Calculated properties

[rev-vdW-DF2] NiCl2 adsorbed on Si-terminated NiSi2(111) precovered with 8.7 Cl per nm², 1.15 nm² cell (remark: the surface itself rearranges): shortest Ni–Si bond length between adsorbate and surface = 2.17 angstrom, shortest nickel-nickel bond from adsorbate to surface = 2.48 angstrom, shortest Cl–Si bond length between adsorbate and surface = 2.19 angstrom, shortest Cl–Ni bond length between adsorbate and surface = 2.40 angstrom, length of the longest Ni-Cl bond within the adsorbed species = 2.42 angstrom